ordered La₂Pt₃Zn₀.₅Hg₀.₅Sn₄ in No. 121 by r2SCAN meta-GGA (remark: doubtful: the cell and its end members may not have kept one structure) -> energy of mixing from La2Pt3ZnSn4 and La2Pt3HgSn4 in the P-4m2 structure -1.834 meV/atom